Simulation summary

Compound	Space group	System	Functional	Remark	Surface energy [J/m2]	lab value
Ni7As2Te(100) slab	I4/mmm	7.6 Å thick layer	r²SCAN	-	0.82	-
CuPd6AuSn4(10-10) slab	P-3m1	11.7 Å thick layer	HSEsol	doubtful: it includes the strain energy of another functional's geometry	1.36	-
boron trioxide-II(010) slab	-	4.6 Å thick layer	GGA-PBEsol	-	0.67	B2O3 (phase not stated): mean surface energy = 0.096 J/m² (solid)
TiCuAl(11-20) slab	P-6m2	8.4 Å thick layer	r2SCAN+rVV10	-	2.21	-
SrYAgSSe2	Cmcm	(110) surface, 11.8 Å film	PET-OMat-S+D3(BJ) (machine-learned potential)	-	0.88	-
MnSb2O6	P-31m	(11-20) surface, 5.2 Å film	r²SCAN	doubtful: the cell's symmetry or starting geometry may have kept it from a lower structure	1.53	-
YScSe2(11-20) slab	R3m	9.6 Å thick layer	r²SCAN	-	1.01	-
Pd3AuCu	C2/c	(001) surface, 4.5 Å film	r²SCAN	-	1.40	-
GdTiO3(100) slab	Pnma	11.2 Å thick layer	GGA-PBEsol	doubtful	1.32	-
Ni3ZnAl2(110) slab	P4/mmm	4.1 Å thick layer	LDA	doubtful: it includes the strain energy of another functional's geometry	2.06	-
LiCaSn	P-6m2	(11-20) surface, 9.7 Å film	GGA-PBEsol	-	0.81	-
MgHfPt2Bi2(110) slab	I-42d	9.1 Å thick layer	GGA-PBEsol	-	1.14	-
ordered InTe0.5S0.5(110) slab	Pmn21	9.4 Å thick layer	GGA-PBEsol	-	0.25	-
PtZn3	I4/mmm	(100) surface, 5.6 Å film	r²SCAN	-	1.48	-
Cu2SbTe3(010) slab	Cc	22.0 Å thick layer	mBEEF	doubtful: it includes the strain energy of another functional's geometry	0.05	-
Mg6La2Ge3(10-10) slab	P-62m	21.3 Å thick layer	LDA+SOC	doubtful: it includes the strain energy of another functional's geometry	1.03	-
HfTiCu	P4/nmm	(110) surface, 6.5 Å film	HSE	doubtful: it includes the strain energy of another functional's geometry	2.15	-
Ti3Ir2Ge3(10-10) slab	P-62m	18.3 Å thick layer	r²SCAN	-	2.10	-
Mg5LaY2	I4/mmm	(100) surface, 5.3 Å film	HISS	doubtful: it includes the strain energy of another functional's geometry	0.93	-
Pb2Sn4S3Se3(110) slab	P2/m	10.8 Å thick layer	vdW-DF2	doubtful: it includes the strain energy of another functional's geometry	0.32	-
Ba2CaTaO6(010) slab	C2/m	11.9 Å thick layer	HISS	doubtful: it includes the strain energy of another functional's geometry	1.01	-
TiGeO4(100) slab	I-4m2	9.3 Å thick layer	r2SCAN+SOC	doubtful: it includes the strain energy of another functional's geometry	1.05	-
strontium hexafluorogermanate(11-20) slab	R-3m	3.6 Å thick layer	r²SCAN	-	0.31	-
TiNbRu3Al(010) slab	Amm2	8.6 Å thick layer	r²SCAN	-	2.69	-